Simulation summary

Crystal & Symmetry & Case & experiment & Functional & Total magnetic moment per atom [μB per atom] \\
\hline
ZrCo2As2 & I4/mmm & - & - & PBEsol+SOC & 0.23 \\
MnFe$_2$Co$_3$ & P4/mmm & -1.2% biaxial strain in the (110) plane & - & HISS & 2.40 \\
MgSc3Co2 & P4/mmm & - & - & PBEsol+SOC & 0.14 \\
B2 CoFe & Pm$\bar{3}$m & -2% biaxial strain in the (111) plane & unstrained CoFe (Pm-3m): saturation moment per atom 2.4 μB (nearly complete atomic order) & GGA-PBEsol & 2.23 \\
Cu$_2$SiO$_4$ & I$\bar{4}$2d & -0.8% biaxial strain in the (001) plane & - & WC & 0.17 \\
V$_3$GaO$_8$ & Cm & -2.4% uniaxial strain along [010] & - & HSE & 0.17 \\
awaruite (Ni$_3$Fe) & - & - & saturation moment per atom 1.22 μB (single crystal, 300 K, atomically ordered, volume magnetization) & AM05+SOC & 1.18 \\
PdMnO2 & R-3m & on the lattice of PdCoO2 & - & TM & 0.52 \\